{"formula": "Fe4Pt5Ni intermetallic", "sg": "P4/mmm", "xc": "HSE06", "remark": "doubtful: the cells may be in different spin or electronic states, so their differences needn't come from the stated change", "magnetic moment [μB per atom]": 1.60}
{"formula": "ScTa4Fe5 intermetallic", "sg": "P4/mmm", "case": "(110) face, 8.6-Å-thick slab", "xc": "HISS", "magnetic moment [μB per atom]": 0.60}
{"formula": "Ru2Co3 intermetallic", "case": "thin film exposing the (001) face, thickness ≈ 13 Å, indexed as {110} in the underlying cubic cell, Ir substituted for the outermost Ru", "xc": "PBEsol", "magnetic moment [μB per atom]": 0.99}
{"formula": "SrMnPdAs2", "sg": "I-4m2", "xc": "LDA+SOC", "magnetic moment [μB per atom]": 0.63}
{"formula": "L10 NiFe", "sg": "P4/mmm", "case": "(110) face, 7.0-Å-thick slab", "xc": "PBEsol", "magnetic moment [μB per atom]": 1.73}
{"formula": "IrCo2Pt intermetallic", "sg": "R-3m", "xc": "r²SCAN", "magnetic moment [μB per atom]": 1.22}
{"formula": "Mn3Ga2Al2 intermetallic", "sg": "C2/m", "case": "(100) face, 4.0-Å-thick slab", "xc": "PBEsol", "magnetic moment [μB per atom]": 1.15}
{"formula": "lanthanum zinc chromium oxide (La2ZnCrO6)", "sg": "R-3", "xc": "HSE06", "magnetic moment [μB per atom]": 0.20}